{"compound": "the reaction ring-C6* → chain-C6* on Si-terminated PtSi(011) (axes b < a < c)", "system": "chain-C6: a chain of bare carbon atoms, ring-C6: a ring of bare carbon atoms", "method": "RPBE//rev-vdW-DF2", "remark": "not checked against measurements", "reaction energy E_rxn, non-interacting separate adsorbates [eV]": -1.61}
{"compound": "heavily fluorine-doped β-Ga2O3 (C2/m) with dopants occupying 5.56% of the oxygen sites (3.2×10²¹ atoms/cm³)", "system": "ordered neutral dopants, 3 Ga neighbors (1 tetrahedral), undoped-host lattice (r2SCAN), site sym. m, w/o SOC", "method": "TASK on r²SCAN geometries", "remark": "not checked against measurements; another form is close in energy, and other methods may prefer it", "rigid-band Fermi level above the CBM of the pristine host at the same electron density [eV]": 1.813, "rigid-band DOS at EF of the host at the same n-type carrier concentration [per eV per cm³]": 3.6e+21}